DFT results

r²SCAN gives CrCoIr<sub>2</sub> [Amm2, orthorhombic] a worst-axis resistivity scaling figure of merit ρ<sub>0</sub> × λ of 11.2 ×10⁻¹⁶ Ω m² and a current spin polarisation P of -42 %.
r²SCAN gives SrAg<sub>4</sub>In<sub>6</sub> [P-6m2, hexagonal] a worst-axis resistivity scaling figure of merit ρ<sub>0</sub> × λ of 19.8 ×10⁻¹⁶ Ω m².